Q: What does LAK give for AuFe2CrN in P4/mmm (remark: doubtful)?
A: The formation energy is -0.07 eV/atom.